First-principles data

With r2SCAN+rVV10 with HSE06 band edges, we obtain for a F-on-O substitution in C16H6O8Pb2 in C2/m (Wyckoff position 8j (0.2, 0.19, 0.79)) an unpaired-electron count n_unp at a net charge of +1 of 0.00, an unpaired-electron count n_unp at a net charge of 0 of 1 and an unpaired-electron count n_unp at a net charge of -1 of 0.00.